Simulation summary

Q: What does DFT-r2SCAN give for Lu1 N2 Ta1 (space group #194)?
A: The formation energy is -1.7 eV/atom.